Computed values

Compound  Case  Theory  Remark  Energy relative to Ab Ba stacking [meV per unit cell]
an antiparallel bilayer of BN in Ab Ac stacking  sites lettered from the bottom, anions in capitals  HSE06-D3(BJ) on r²SCAN+rVV10 geometries  not checked against measurements; sensitive to the layer spacing, which this method didn't relax  20.69